Computed values

Calculations on Ni(111) on top of LiNbO3(11−20) with r2SCAN+rVV10 (remark: this method failed a lab check: a work of adhesion's change between two substrates) yield an interface separation energy of 1.34 J m⁻², a work of adhesion (capped at twice the metal surface energy) of 1.34 J m⁻² and a contact angle θ of 117 degrees.
With r2SCAN+rVV10, we obtain for Pt(001) on top of V2O5(001) (remark: this method failed a lab check: a work of adhesion's change between two substrates) an interface separation energy of 0.70 J m⁻², a work of adhesion (capped at twice the metal surface energy) of 0.70 J m⁻² and a contact angle θ of 136 degrees.
Calculations on Bi(01-12) (R-3m) on AgInO2(01-12) (R-3m) with r2SCAN+rVV10 (remark: this method failed a lab check: work of separation) yield a work of separation per unit area of 0.70 J m⁻².
Calculations on TaSi2(10-10) (P6422) on Sr3Ti2O7(001) (I4/mmm) with r2SCAN+rVV10 (remark: this method failed a lab check: work of separation) yield a work of separation per unit area of 1.78 J m⁻².
Calculations on YFeO3(001) (Pnma) on BiFeO3(11-20) (R3c) with r2SCAN+rVV10 yield a work of separation per unit area of 2.83 J m⁻², a shortest interatomic distance across the interface of 1.93 Å and a potential step due to the interface dipole of -0.92 eV.
With r2SCAN+rVV10, we obtain for Ru(10-10) (P63/mmc) on Cu3Al(021) (Pmmn) a work of separation per unit area of 4.79 J m⁻², a shortest interatomic distance across the interface of 2.61 Å and a work function of the film minus that of the substrate of 0.16 eV.
Calculations on CoAl(110) (Pm-3m) on Nb(110) (Im-3m) with r2SCAN+rVV10 yield a work of separation per unit area of 4.59 J m⁻², a shortest interatomic distance across the interface of 2.65 Å and a work function of the film minus that of the substrate of 0.28 eV.
With r2SCAN+rVV10, we obtain for CuZn(110) on top of BaO-terminated BaSnO3(001) (remark: this method failed a lab check: a work of adhesion's change between two substrates) an interface separation energy of 0.75 J m⁻², a work of adhesion (capped at twice the metal surface energy) of 0.75 J m⁻² and a contact angle θ of 122 degrees.
With r2SCAN+rVV10, we obtain for YZn(100) (Pm-3m) on Fe2B(001) (I4/mcm) a work of separation per unit area of 4.17 J m⁻², a shortest interatomic distance across the interface of 2.75 Å and a work function of the film minus that of the substrate of -2.32 eV.
Calculations on LaBr3(10-10) (P63/m) on Cs2HgO2(101) (I4/mmm) with r2SCAN+rVV10 yield a work of separation per unit area of 0.57 J m⁻², a shortest interatomic distance across the interface of 2.16 Å and a potential step due to the interface dipole of 2.90 eV.
Calculations on LaS(100) (Fm-3m) on CdSnP2(100) (I-42d) with r2SCAN+rVV10 (remark: this method failed a lab check: work of separation) yield a work of separation per unit area of 1.24 J m⁻².
With r2SCAN+rVV10, we obtain for Pmmn Cu3Sn(001) on Cm AlGa3N4(010) [wurtzite (11-20)] (remark: this method failed a lab check: work of separation) a work of separation per unit area of 1.09 J m⁻².
Calculations on BaZrN2(001) (P4/nmm) on GaGeTe(0001) (R-3m) with r2SCAN+rVV10 yield a work of separation per unit area of 0.38 J m⁻², a shortest interatomic distance across the interface of 3.63 Å and a potential step due to the interface dipole of -1.75 eV.
Calculations on Pnnm NiSb2(110) on P212121 As2O5(101) with r2SCAN+rVV10 (remark: this method failed a lab check: work of separation) yield a work of separation per unit area of 1.30 J m⁻².
Calculations on RuAl(110) on top of baddeleyite-type ZrO2(111) with r2SCAN+rVV10 (remark: this method failed a lab check: a work of adhesion's change between two substrates) yield an interface separation energy of 1.54 J m⁻², a work of adhesion (capped at twice the metal surface energy) of 1.54 J m⁻² and a contact angle θ of 115 degrees.
With r2SCAN+rVV10, we obtain for P63/mcm Y5Ge3(0001) on P63/mmc PdTe(0001) a work of separation per unit area of 3.14 J m⁻², a shortest interatomic distance across the interface of 2.42 Å and a work function of the film minus that of the substrate of -2.29 eV.